We ran MEAM (force field) on Cu5Pt in Cmmm (+1% uniaxial deformation along [001]) and found that its average volume per atom is 12.4 Å³ per atom. We ran MACE-MPA-0 (machine-learned potential) on FeMoPBi in P3m1 (+2.25% shear deformation between [0001] and [1-100]) and found that its strain energy is 0.832 meV/atom and its tangential stress is 0.677 GPa. When Bi4Mn2MgCa in Pmm2 (at 6 gigapascals) is calculated with LDA (VWN), the N(E) within ~0.2 eV of E_F is 0.556 states/eV per atom and the maximum spin magnetic moment on a single atom is 3.135 Bohr magnetons. When PbMgO2 in P4/nmm is calculated with HSE06@PBE, the theoretical minimum direct band gap is 2.849 eV. We ran PBEsol on Sn3Ge in C2/c (-3.6% biaxial strain in the (001) plane) (remark: doubtful) and found that its strain energy is 19.23 meV/atom. We ran PBEsol on AlGa2As3 in R3 (remark: doubtful: it includes the strain energy of another functional's geometry) and found that its E_form is -0.34 eV atom⁻¹. When rock-salt HfN in Fm-3m ((001) biaxial strain, ε = -1.2%) is calculated with PET-OMat-S (machine-learned potential) (remark: without LO-TO splitting), the maximum zone-center phonon frequency (no LO-TO splitting) is 506 1/cm. When InScYN3 in Imm2 is calculated with PET-MAD-S 1.6+D3(BJ) (machine-learned potential), the average volume per atom is 12.7 Å³ per atom.